a 4-atom Sb cluster on a free monolayer of MoS2, with one top S in 16 missing, lowest form found, unreacted with the surface; r2SCAN+rVV10 (remark: this method missed its lab check; each separated part has a vacancy of its own); E_b/n relative to isolated adatoms (positive = attractive) -0.63 eV; binding energy of one atom to the rest of the adsorbed cluster, relative to an isolated adatom (positive if bound) -0.08 eV; ΔE of fission into supported clusters of size 2 and 2 0.82 eV
gaseous Mo(NtBu)H⁺, triplet, cation of: (tert-butylimido)hydridomolybdenum; ωB97M-V//ωB97X-D3(BJ) (remark: the singlet is spin-contaminated, so the true gap is probably about twice this); electronic energy difference (singlet minus triplet) 0.35 eV
peroxide-type STH defect (q = +2) in a-InGaZnO4 (low density, 4.75 g cm⁻³), Fermi level at the conduction band minimum, against the perfect film; HISS (remark: a learned potential made the glass; not checked against measurements, and a related check on crystals missed); standard deviation over sites at the top of the valence band of the formation energy (charge +2) 0.28 eV
gas-phase dissociative ionization e⁻ + SiCpMe3 → SiMe3⁺ + Cp + 2 e⁻; B2GP-PLYP-D3(BJ)//ωB97X-D3(BJ) (remark: not checked against measurements); thermochemical threshold E_th(0 K) 9.42 eV
an isolated pair of neutral Cr and Fe atoms, lowest electronic state found, relative to the separate atoms; scalar-relativistic LDA (remark: not checked against measurements); interaction potential at an internuclear distance of 0.2 Å 11417.7 eV; interaction potential at an internuclear distance of 0.25 Å 6927.2 eV; interaction potential at an internuclear distance of 0.3 Å 4429.2 eV; interaction potential at an internuclear distance of 0.35 Å 2985.7 eV; interaction potential at an internuclear distance of 0.4 Å 2108.5 eV; interaction potential at an internuclear distance of 0.45 Å 1526.4 eV
LuCoGe2 (Cmcm), relaxed using the r2SCAN functional, a the shortest axis and b the longest; PBEsol; areal ballistic conductance for transport normal to the (001) plane 0.746 ×10¹⁵ S/m²; areal ballistic conductance for transport normal to the (100) plane 0.626 ×10¹⁵ S/m²; areal ballistic conductance for transport normal to the (010) plane 0.316 ×10¹⁵ S/m²; areal ballistic conductance for transport normal to the (110) plane 0.616 ×10¹⁵ S/m²; areal ballistic conductance for transport normal to the (101) plane 0.707 ×10¹⁵ S/m²; areal ballistic conductance for transport normal to the (011) plane 0.730 ×10¹⁵ S/m²
homogeneous gas-phase protolytic reaction between NiCl2 and N2H4 producing Ni(NH2NH)Cl and HCl; collision-limit rate theory on PW6B95-D3(BJ)//ωB97X-D3(BJ) (remark: the same calculation in ωB97M-V missed its lab check on rates; no saddle was found, and the real rate may be far lower; a ground state's spin is unsure; the pair may be trapped as a complex); log10 rate constant (upper bound, cm3 molecule-1 s-1, 100 °C, high-P limit) -15.7; log10 rate constant (upper bound, cm3 molecule-1 s-1, 200 °C, high-P limit) -14.1; log10 rate constant (upper bound, cm3 molecule-1 s-1, 300 °C, high-P limit) -13.1; log10 rate constant (upper bound, cm3 molecule-1 s-1, 400 °C, high-P limit) -12.4
single Li atom on free-standing monolayer 1H-TaS2 with one S of the top layer substituted by O; rev-vdW-DF2 (remark: not checked against measurements); out-of-plane diffusion barrier across the sheet from the top side, from the landing site 3.92 eV; E_a for penetration of the sheet from below, from the landing site 3.81 eV